crystal	case	method	remark	result
Rh thermal ALD on Rh(111) with Rh(acac)(CO)2 as the precursor and HCHO as the co-reactant	doses: 10 Pa for 2 s then 100 Pa for 10 s, with 5 s purges, acac: acetylacetonate	a mean-field microkinetic model on rev-vdW-DF2 (worse than guessing on published processes)	this model missed its lab check; the model has no sink for the precursor's carbon, so any that stays limits growth; saturation is unsure, as dense layers rebuild the surface; by-products leave only because the model's crowding weakens their binding; unlimited, CVD-like growth from an endless supply of gas, with solid C favoured	net per-cycle Rh growth at 300 °C 3.5 atoms/nm²; net per-cycle Rh growth at 400 °C 51 atoms/nm²
otherwise clean GaN(11-20)	reaction H2O(g) + CH3* → OH* + CH4(g) (exchange with a surface group; the molecule's H atom bonds to the surface group's C atom, and the rest of the molecule stays on the surface) at a surface Ga atom, H adsorbed on a neighboring N atom, simulation cell of 1.14 nm²	r²SCAN+rVV10	its k-points omit Γ, so the gap may be too wide	position of the slab's highest filled level on the vacuum scale prior to the reaction step -5.65 eV; lowest unoccupied energy level of the starting slab with respect to vacuum -3.04 eV; E_HOMO (slab, vs. vacuum, after reaction, any gas product removed) -5.87 eV; vacuum-referenced LUMO level of the slab after the step and desorption of any gaseous product -3.60 eV
reorganized form of the bare monoclinic HfO2 (001) facet after HCl adsorption to a coverage of 8.5 nm⁻²	removal of one surface atom as H2O(g), lateral cell area of 1.05 nm²	rev-vdW-DF2//r²SCAN+rVV10	not checked against measurements; a rebuilt layer, which a real surface needn't reach; an upper bound	energy required for removal at the least strongly held site found, any ligands being taken from the surface 2.15 eV
rs-Al0.75Sc0.25N doped with 8.33 cation% Hf and 8.33 anion% C	fully relaxed, single Al32Sc12Hf4C4N44 SQS	r²SCAN+rVV10	-	average Bader charge per Al atom 2.52 e; average Bader charge per Sc atom 1.88 e; average Bader charge per Hf atom 2.30 e; average Bader charge per N atom -2.31 e; average Bader charge per C atom -2.60 e
fluorosilicate glass (SiOF) with 7% F (modelled as Si36F8O68)	reaction Si-O + HCl → Si-Cl + H-O of one molecule with one Si-O bond, mean over 3 typical bonds	r²SCAN+rVV10	barely checked against measurements; the glass is a bond-switching model; probably about 0.2 eV too low, to judge by coupled cluster on molecules; at some sites the attacked bond doesn't fully break	TS energy (relative to the isolated molecule and bare glass) 1.62 eV; ΔE‡ relative to the molecule's lowest minimum beside the bond 1.61 eV
reaction Ru(acac)3(g) + 24 O3(g) → Ru(s) + 15 CO2(g) + 21/2 H2(g) + 24 O2(g)	acac: acetylacetonate	ωB97M-V with measured sublimation enthalpies	this method missed its lab check	ΔH_rxn(298 K) -94.13 eV
polar Pca2₁ Hf0.5Zr0.5O2 with cation-site fractions of 6.25% In and 6.25% Ta	fully relaxed, single Hf14Zr14In2Ta2O64 SQS	r²SCAN+rVV10	-	mean static relative permittivity at constant strain 23.1; low-frequency dielectric constant along [100], the long axis, at constant strain 20.2; low-frequency dielectric constant along [010], clamped cell 25.0; static dielectric constant along the polar c axis at fixed strain 24.0
amorphous oxide with a metal composition of In:Ga:Zn = 10:1:1	O atom (neighbours In at 2.06 Å (which has 5 O), In at 2.08 Å (6 O), In at 2.18 Å (5 O)), melt-quench model no. 3, without defects, 1 eV smearing, energy calibration from the experimental ZnO peak position	r²SCAN with half a core hole	such values missed their lab check; a learned potential made the glass	O K-edge absorption threshold (taken at a cross-section of 0.25 Mb) 531.02 eV; absorption-weighted mean photon energy ⟨E⟩ at the O K edge from 528 to 548 eV 538.31 eV; O K-edge XANES peak energy (peak 1 of 4) 533.2 eV; position of the 2nd of 4 oxygen K-edge absorption peaks 536.1 eV; position of the 3rd of 4 oxygen K-edge X-ray absorption peaks 540.6 eV; X-ray absorption peak energy Ep (O K edge, 4th of 4 peaks) 544.2 eV